{"formula": "NbTiB2", "sg": "Amm2", "case": "Mo_Nb center, 1/7 substitution", "xc": "BLYP", "average DOS within approximately ±0.4 eV of the Fermi level [states/eV per atom]": 0.405}